First-principles data

[PET-OMat-S+D3(BJ) (machine-learned potential)] rhombohedral YSbI₆ in R3, No. 146, 2D sheet, 2 layers: cleaving energy = 0.21 J m⁻²
[PET-MAD-S 1.6+D3(BJ) (machine-learned potential)] hexagonal WS₂ in P6₃/mmc, No. 194, 2D sheet, 3 layers: cleaving energy = 0.50 J m⁻²
[rev-vdW-DF2] rhombohedral PbSiAsSb in R3m, No. 160, 2D sheet, 1 layer: cleaving energy = 0.19 J m⁻²
[rev-vdW-DF2] SnPtS2Se2 in Pm, sheet, 1 layer: cleaving energy = 0.41 J m⁻²
[LDA] TiSSe in P3m1, sheet, 2 layers: cleaving energy = 0.31 J m⁻²
[r²SCAN+rVV10] Ta2ZnS4 in P-3m1, sheet, 1 layer: cleaving energy = 0.37 J m⁻²
[LDA] 3R graphite (C), 2D sheet, 1 layer: cleaving energy = 0.14 J m⁻²
[PBE+D3(BJ)] orthorhombic NbMoSe₄ in Pmma, No. 51, 2D sheet, 1 layer: cleaving energy = 0.61 J m⁻²
[MACE-MPA-0+D3(BJ) (machine-learned potential)] monoclinic ScVAs₂Br₂ in Pm, No. 6, 2D sheet, 1 layer: cleaving energy = 0.39 J m⁻²
[PBE+D3(BJ)] trigonal MoSeTe in P3̄m1, No. 164, 2D sheet, 2 layers: cleaving energy = 0.64 J m⁻²
[rev-vdW-DF2] rhombohedral GeBi₂Te₄ in R3̄m, No. 166, 2D sheet, 2 layers: cleaving energy = 0.30 J m⁻²
[PBE+D3(BJ)] trigonal Ga₂SeS in P3m1, No. 156, 2D sheet, 4 layers: cleaving energy = 0.31 J m⁻²
[PET-OMAD-S+D3(BJ) (machine-learned potential)] WMoS2Se2 in Cm, sheet, 2 layers: cleaving energy = 0.92 J m⁻²
[PBE+D3(BJ)] Sn3S2Se4 in R3, sheet, 1 layer: cleaving energy = 0.35 J m⁻²
[PBE+D3(BJ)] monoclinic Sb₄SSeTe₄ in C2/m, No. 12, 2D sheet, 1 layer: cleaving energy = 0.44 J m⁻²
[PBE+D3(BJ)] monoclinic In₄Se₃S in C2/m, No. 12, 2D sheet, 2 layers: cleaving energy = 0.31 J m⁻²